First-principles data

With PBE, we obtain for the tantalum niobium vanadium nitride Ta3Nb2VN6 in P321 (remark: doubtful: it includes the strain energy of another functional's geometry) an E_mix (ref. TaNbN2 and TaVN2, both P321) of 1.277 meV per atom.
Calculations on NaYZnN2 in I4mm with PBE yield a c33 of 253.6 GPa and a c44 of 25.30 GPa.
Calculations on intermetallic TiMoCo in Ima2 with PBEsol yield a V/N of 14 Å³/atom.
With LDA, we obtain for the intermetallic TiAu4 (110) surface in I4/m (13.6 Å slab) a vacuum work function of 5.4 eV.
Calculations on the magnesium zirconium oxide MgZr2O5 in Cmcm with rigid-ion Morse (force field) yield a V/N of 14 Å³/atom.
Calculations on the intermetallic TiFe3Co2 (100) surface in Cmmm (8.0 Å slab) with AM05 (remark: doubtful: it includes the strain energy of another functional's geometry) yield an E_surf of 2.8 J m⁻².
With HSE06@PBE, we obtain for Al2AsGaP2 in Imm2 a calculated maximum gap around the Fermi energy of 2.096 eV and a calculated E_gap (HOMO-LUMO) of 2.096 eV.
With PBEsol, we obtain for the (110) surface of Fe2NiSi in F-43m (3.9 Å film) a nearest-neighbor distance averaged over all atoms of 2.364 angstrom, a vertical distance between the film's topmost and bottommost nuclei of 2.186 angstrom and a smallest interatomic separation of 2.361 angstrom.
With PBE0@PBE, we obtain for the Al3N2P (110) surface in Cmc2_1 (15.1 Å slab) a calculated Eg of 4.0 eV.
Calculations on a (001) slab of cassiterite (O2Sn) (4.8 Å slab) with PBEsol yield a calculated Eg of 0.5 eV. When O2Sn (P42/mnm) is measured, the band gap is 3.7 eV (n-type).
Calculations on a slab model of the (110) surface of titanium oxide TiO2 (t ≈ 10 Å, outermost O atoms replaced with Se) with LDA yield a largest single-site spin moment (m_max) of 0.278 μ_B.
Calculations on the (110) surface of rock-salt YN in Fm-3m (5.2 Å film) with LDA yield a vacuum work function of 3.2 eV.